Within HSE06, interstitial iron diffusion in α-quartz germanium dioxide (+3 charge state, unpaired electrons: 5) is found to have a migration energy along [0 0 1] of 0.37 eV.
Interstitial beryllium diffusion in zinc-blende ZnS (+2 charge state) was studied in RPA+ on r2SCAN's orbitals (remark: this method missed its lab check), where its E_mig for diffusion in three dimensions equals 1.37 eV.
Ag migration by the interstitial mechanism in HfZrO4 (space group Pc) (ordered ferroelectric, charge +2, unpaired electrons: 1) was studied in r2SCAN, where its migration energy along [1 0 0] equals 1.55 eV, its diffusion barrier in the (0 1 0) plane (upper limit) equals 1.64 eV and its upper bound on the 3D migration barrier equals 2.63 eV.
Copper vacancy migration in CdCu2SiTeSe3 (space group Cm) (ion charge: 1, path: the easiest) was studied in r2SCAN on a learned potential's paths, where its activation barrier for hopping equals 0.78 eV.
Within HSE06, interstitial sodium diffusion in gallium antimonide (+1 charge state) is found to have an E_mig for diffusion in three dimensions of 0.93 eV.
Within RPA+ on r2SCAN's orbitals, interstitial iron diffusion in aluminum nitride (+2 charge state) (remark: At the highest saddle the closed shell isn't the lowest electronic state; If the spin changes on the way, to 4 unpaired electrons, the barrier in r2SCAN could be as low as 1.30 eV; In HSE06 the form with 4 unpaired electrons is 0.10 eV lower, and its own barrier is 1.11 eV; If the spin changes on the way, to 2 unpaired electrons, the barrier in r2SCAN in the smaller cell could be as low as 1.97 eV; this method missed its lab check) is found to have a diffusion barrier in the (0 0 1) plane of 3.29 eV.
Zr migration by the interstitial mechanism in Al2O3 (corundum, charge +2) was studied in RPA+ on HSE06's orbitals (remark: r2SCAN's value in the smaller cell, where this and the later corrections are taken, differs from the larger cell's by 0.22 eV; this method missed its lab check), where its migration energy along the [0 0 1] direction equals 2.93 eV.
Interstitial aluminum diffusion in indium phosphide (+3 charge state) was studied in RPA+ on HSE06's orbitals, where its E_mig for diffusion in three dimensions equals 1.59 eV.
Gallium-vacancy-assisted migration of gallium-site magnesium in gallium phosphide (-4 charge state) was studied in r2SCAN (remark: The guest and the vacancy have formal charges of one sign, so they may repel, and be kept together only by the definition; In r2SCAN a form with the empty site further from the guest, or the host further rearranged, lies up to 0.3 eV below the lowest compact form; The r2SCAN search in 216 sites also met a path whose top is at only about 1.8 eV; this method missed its lab check), where its E_mig for diffusion in three dimensions equals 2.13 eV.
Interstitial copper diffusion in wurtzite beryllium oxide (+1 charge state) was studied in RPA+ on HSE06's orbitals (remark: this method missed its lab check), where its diffusion barrier in the (0 0 1) plane equals 0.46 eV.
Interstitial beryllium diffusion in cuprite cuprous oxide (+2 charge state) was studied in HSE06 (remark: In r2SCAN a form with the displaced host atom further from the guest, or the host further rearranged, lies up to 0.1 eV below the lowest compact form; The lowest form's or the saddle's largest moves, in the smaller cell and then in HSE06, add up to over 0.8 Å, so HSE06's value is less sure), where its barrier to long-range migration in three dimensions equals 0.39 eV.
Selenium-vacancy-assisted migration of selenium-site chlorine in zinc selenide (+1 charge state) was studied in r2SCAN (remark: this method missed its lab check), where its E_mig for diffusion in three dimensions equals 2.23 eV.
Within HSE06, carbon-vacancy-assisted migration of carbon-site nitrogen in diamond-cubic carbon (-1 charge state, unpaired electrons: 2) (remark: If the spin changes on the way, to 0 unpaired electrons, the barrier in r2SCAN could be as low as 5.76 eV; If the spin changes on the way, to 0 unpaired electrons, the barrier in HSE06 could be as low as 6.05 eV, or lower if opposite spins part) is found to have a barrier to long-range migration in three dimensions of 6.75 eV and a highest saddle-point energy for solute jumps of 5.16 eV.
Within HSE06 on a learned potential's paths, interstitial tin diffusion in SnBa2 (space group Fm-3m) (path: the easiest) is found to have an activation barrier for hopping of 0.62 eV.
Within CCSD(T) embedded in RPA+, interstitial calcium diffusion in ordered crystalline IGZO (+2 charge state) (remark: this method missed its lab check) is found to have a migration energy along the [0 1 0] direction of 1.45 eV.
Interstitial potassium diffusion in bixbyite indium oxide (+1 charge state) was studied in RPA+ on r2SCAN's orbitals (remark: this method missed its lab check), where its E_mig for diffusion in three dimensions equals 1.97 eV.